DFT results

[r2SCAN+rVV10] H/Ge(111), neutral S atom on Ge's site, surface cell area 1.25 nm² (remark: includes a rearrangement of the surface): mean length of the S atom's bonds to the host (in the second atomic layer) = 2.36 Å, mean length of the S atom's bonds to the host (in the third atomic layer) = 2.37 Å, mean length of the S atom's bonds to the host (in the fourth atomic layer) = 2.37 Å
[r2SCAN+rVV10] clean Si(001)-(2×1) with its surface layer replaced by As, reaction S (adatom) + As (top layer) → S (top layer) + As (adatom) (incorporation of an adatom), surface cell area 2.36 nm² (remark: includes a rearrangement of the surface): mean length of the S atom's bonds to the host (in the top layer) = 2.22 Å